First-principles data

ordered RuGe0.75Sn0.25 (R3), +2.4% isotropic strain within the (0001) plane / vdW-DF-cx / volume 15.7 Å³/atom